{"formula": "tetragonal barium chromate (BaCrO4)", "sg": "I4_1/a", "xc": "mTASK", "hole mass (harmonic mean over directions) [m_e]": 2.623}